Q: What does PBEsol give for orthorhombic SrBiO2I(100) surface (Cmcm) (11.7 Å thick)?
A: The electron affinity χ is 4.4 eV.

Task: estimate the LDA result for orthorhombic K2NiAs2(100) surface (Cmcm) (12.8 Å thick).
Answer: WF 2.8 eV